crystal  space group  case  method  remark  result  measured
B2NP (11-20)  #160  t_film = 5.8 Å  GGA-PBE  -  calculated band gap E_g 1.17 eV  -
Ga3AlO6  #8  S_{O} defect (site 2 of 6), on 1 of 18 sublattice sites  PBE+D3  doubtful: it includes the strain energy of another functional's geometry  substitution energy E_sub 4.06 eV  -
Sn3GeC4  -  two-dimensional structure  SCAN  doubtful: it includes the strain energy of another functional's geometry  formation enthalpy 1.31 eV atom⁻¹  -
SiSn  #156  Ge_{Si} defect (next to 4 Si), on 1 of 12 sublattice sites  PET-OMAD-S (machine-learned potential)  -  substitution energy E_sub -0.13 eV  -
PdNiGe2  P21/m  -  PET-OMat-S (machine-learned potential)  -  formation enthalpy -0.35 eV atom⁻¹  -
GeSb2Se2Te2  Cm  sheet, 2 layers  rVV10  doubtful  work function 5.92 eV  -
PbSrHfTiO6  #25  Zr_{Hf} defect, on 1 of 4 sublattice sites  r2SCANh  -  calculated maximum bandgap in the neighbourhood of the Fermi energy 3.563 eV; calculated E_gap (HOMO-LUMO) 3.563 eV  -
AlGaN2 (11-20)  #156  t_film = 7.9 Å  GGA-PBEsol  -  nearest-neighbor distance averaged over all atoms 1.863 Å; height difference between the highest and lowest nuclei in the film 6.433 Å; minimum distance between any two atoms 1.780 Å  -
Ti4Al2CN  #164  -  SevenNet-l3i5 (machine-learned potential)  -  formation enthalpy -0.99 eV atom⁻¹  -
rock-salt SrS  -  -  GGA-PBE  -  calculated maximum bandgap in the neighbourhood of the Fermi energy 2.520 eV; calculated E_gap (HOMO-LUMO) 2.520 eV  band gap = 4.1 eV (298 K)
GaAlAs2 (11-20)  #156  t_film = 4.0 Å  GGA-PBEsol  -  VBM depth below vacuum 5.66 eV  -
α-HgI2  -  two-dimensional structure, 1-layer-thick film  r2SCAN+D3(BJ)  -  nearest-neighbor distance averaged over all atoms 2.829 Å; thickness between the outermost atoms 3.586 Å; lattice parameter a 4.376 Å  -
Ga2SeS  -  two-dimensional structure  SCAN  doubtful: it includes the strain energy of another functional's geometry  mixing energy relative to isostructural GaSe and GaS sheets 2.429 meV per atom  -
RuNiAl3  #107  -  PET-OMat-S (machine-learned potential)  -  elastic tensor component C44 104.9 GPa; ν_VRH 0.261; longitudinal wave velocity of the polycrystalline aggregate 6.801 km/s; transverse sound velocity v_t of the polycrystalline aggregate 3.866 km/s; Debye characteristic temperature from elastic data 539.7 K  -
wurtzite MgSe  P63mc  (11-20) surface, 10.5 Å film  GGA-PBEsol  -  electron affinity (EA) 3.50 eV  -
alpha-Sr2CrO4  I4/mmm  (001) surface, 12.7 Å film  GGA-PBE  -  γ_surf 0.57 J/m²  -
beta-Ga2O3 (100)  #12  t_film = 11.9 Å  PBE0@PBE  -  calculated band gap E_g 4.71 eV  bulk Ga2O3 (β, C2/m): optical gap = 4.7 eV (single crystal, (100) face, UV transmission)
CdSbS2Cl (001)  #62  t_film = 12.8 Å  LDA  -  VBM depth below vacuum 5.44 eV  -
Zr2Ga (101)  #140  t_film = 6.3 Å  GGA-PBEsol  -  nearest-neighbor distance averaged over all atoms 2.750 Å; height difference between the highest and lowest nuclei in the film 4.532 Å; minimum distance between any two atoms 2.687 Å  -
Si2CGe (100)  #31  t_film = 8.1 Å  GGA-PBE  -  electron affinity (EA) 4.71 eV  -
ScIn2Al3N6  #8  -  PET-OMat-S (machine-learned potential)  -  formation enthalpy -0.92 eV atom⁻¹  -
GeCSi6  R3  -  GGA-PBE  -  ρ 3.198 g cm⁻³; nearest-neighbor distance averaged over all atoms 2.135 Å; mean interatomic distance between germanium and its 4 nearest neighbouring atoms 2.281 Å; mean interatomic distance between carbon and its 4 nearest neighbouring atoms 2.015 Å  -
zinc-blende AlAs  F-43m  (110) surface, 8.1 Å film  GGA-PBEsol  doubtful: it includes the strain energy of another functional's geometry  γ_surf 0.78 J/m²  -
HfTaSe4  #12  two-dimensional structure, N = 2 layers  GGA-PBE  -  work function 4.86 eV  -